Computed values

amorphous SiO2 surface carrying 4.1 × 10¹⁴ OH/cm², band of the antisymmetric Si-Cl stretch of Cl bonded to Si (one mode per cell) at the reacting site after the step O-H* + Si(nPr)Cl3 → O-Si(nPr)Cl2* + HCl, 1.5 nm² cell by PBEsol (remark: one small patch, and a learned potential made the glass; the product may have lower forms) -> mean length of the stretching bonds 2.062 Å